With RPBE on r2SCAN geometries, we obtain for In on Zr's site in amorphous Zr41Si11N48 (mean over sites) (remark: not checked against measurements; a learned potential made the glass; other atoms move most in some hops; sites were chosen for an easy hop of the host's atom) a vacancy exchange barrier with a neighboring Zr vacancy of 0.55 eV.